Computed values

r2SCAN predicts that tetragonal CoGaAlS$_{4}$ (space group P4$_{1}$22) has an energy of formation of -0.9 eV per atom. r²SCAN+rVV10 gives tetragonal Fr$_{2}$HF (space group I4$_{1}$/amd) an energy of formation of -1.5 eV per atom. r2SCAN gives tetragonal Zr$_{2}$Pt$_{2}$Al (space group P4/mbm) an energy of formation of -1.0 eV per atom. r²SCAN+U predicts that K2UBr4Cl2 (space group C2/m) has an energy of formation of -1.9 eV per atom.